First-principles data

When the LaCrAs2(11-20) surface [R-3m] (6.0-Å-thick slab) is calculated with GAM (remark: doubtful: it includes the strain energy of another functional's geometry), the surface energy is 0.68 J/m².
When the palladium metaarsenate(11-20) surface [P-31m] (4.9-Å-thick slab) is calculated with r²SCAN, the surface energy is 0.53 J/m².
We ran PBEsol on the α-NaHg(001) surface (10.3-Å-thick slab) and found that its surface energy is 0.32 J/m².
When the Sc2Cu2Bi(101) surface [P4/mbm] (8.4-Å-thick slab) is calculated with HSE06 (remark: doubtful: it includes the strain energy of another functional's geometry), the surface energy is 1.27 J/m².
When the Au13Cu2(100) surface [P-1] (9.9-Å-thick slab) is calculated with MACE-MPA-0 (machine-learned potential), the surface energy is 0.84 J/m².
When the RhGa3(100) surface [P42/mnm] (16.2-Å-thick slab) is calculated with PET-MAD-S 1.6 (machine-learned potential), the surface energy is 1.44 J/m².
When the Mg3Pt7(100) surface [C2/m] (20.8-Å-thick slab) is calculated with HISS (remark: doubtful: it includes the strain energy of another functional's geometry), the surface energy is 1.55 J/m².
We ran r²SCAN on the (100) surface of SrRuPF [P4/nmm] (8.0 Å film) and found that its surface energy is 1.33 J/m².
When the Mg5Ag4Cu(110) surface [P4/mmm] (9.1-Å-thick slab) is calculated with HSE06 (remark: doubtful: it includes the strain energy of another functional's geometry), the surface energy is 0.93 J/m².
When the (10-11) facet of potassium trifluorostannate(II) [R-3] (21.4-Å-thick slab) is calculated with SevenNet-0 (machine-learned potential), the surface energy is 0.30 J/m².
We ran r²SCAN on the CsAcS2(11-20) surface [R3m] (8.8-Å-thick slab) and found that its surface energy is 0.58 J/m².
When the FeNi5(110) surface [P4/mmm] (6.9-Å-thick slab) is calculated with r2SCAN+rVV10, the surface energy is 2.85 J/m².